Calculated properties

1. BeHg2Mg2Se3Te2 (Cm): DFT-r2SCAN mean electron mass 0.13 electron masses
2. rubidium thallium iodide RbTlI2 (R-3m): TPSS mean electron mass 0.46 electron masses
3. ZrVO4F (C2/m): DFT-r2SCAN mean electron mass 1.61 electron masses
4. Cd2Si2P3As (C2): M11-L mean electron mass 0.36 electron masses
5. MgO6Si2Sn (R3), 2D form, 1 layer thick: r2SCAN+D3(BJ) mean electron mass 1.02 electron masses
6. CdMg2MnS2Te2 (Cm): DFT-r2SCAN mean electron mass 0.25 electron masses
7. Na2SSb2Se3 (Pm): DFT-r2SCAN mean electron mass 0.21 electron masses
8. CaAg2SiS4 (I222): SCAN+rVV10 mean electron mass 0.28 electron masses
9. strontium indium aluminum telluride SrInAlTe4 (P4/nbm): DFT-PBEsol mean electron mass 0.20 electron masses
10. yttrium scandium aluminum oxide YScAl2O6 (Pmn21): DFT-r2SCAN (remark: doubtful) mean electron mass 5.77 electron masses
11. double half-Heusler InNi2SbTi2: DFT-r2SCAN (remark: doubtful) mean electron mass 0.76 electron masses
12. Y2In4O9 (Cm): DFT-PBEsol mean electron mass 0.23 electron masses
13. BeGe2MgN4 (Ama2): DFT-r2SCAN mean electron mass 0.25 electron masses
14. zinc hafnium oxide Zn2HfO4 (Pbam): r2SCAN+rVV10 mean electron mass 0.33 electron masses
15. Li2TlAsSe2S2 (Fmm2): DFT-HSE06 mean electron mass 0.90 electron masses
16. thallium potassium sulfide TlKS (Pnma): SCAN mean electron mass 0.56 electron masses
17. Mg2Se2Te3Zn3 (R3m): EV93 mean electron mass 0.18 electron masses
18. CaOBr (C2/m), sheet, 2 layers: r2SCAN+D3(BJ) (remark: doubtful) mean electron mass 0.88 electron masses
19. La3ScH4I8 (Imm2): rVV10 mean electron mass 1.00 electron masses
20. cadmium bromide CdBr2 (P63mc), 2D form, 1 layer thick: r2SCAN+D3(BJ) mean electron mass 0.38 electron masses
21. Al3AsSb2 (I-4m2): DFT-PBEsol mean electron mass 0.13 electron masses
22. In2GaAl2Sb5 (I-4m2): DFT-r2SCAN mean electron mass 0.06 electron masses
23. HfSHBr (R3m): DFT-PBEsol mean electron mass 0.71 electron masses
24. zinc telluride ZnTe (R-3m), 2D form, 1 layer thick: r2SCAN+D3(BJ) mean electron mass 0.11 electron masses
25. niobium gallium fluoride NbGaF6 (Fm-3m): DFT (LDA) (remark: doubtful) mean electron mass 3.93 electron masses
26. barium strontium nickel fluoride BaSrNiF6 (P3m1): DFT-r2SCAN (remark: doubtful) mean electron mass 5.12 electron masses
27. AlAs2GaInSb (P1): DFT-r2SCAN mean electron mass 0.06 electron masses
28. barium zinc oxide BaZnO2 (P3121): DFT-PBEsol mean electron mass 0.37 electron masses
29. Pb7S2Se2Te3 (P-1): AM05 (remark: doubtful) mean electron mass 0.14 electron masses
30. Cl5CrFLa (I4mm): DFT-HSE06 (remark: doubtful) mean electron mass 0.89 electron masses
31. As4B4GaSb (I-4): DFT-PBEsol mean electron mass 0.30 electron masses
32. Ag2I8KLi4Na (Cm): DFT (LDA) mean electron mass 0.31 electron masses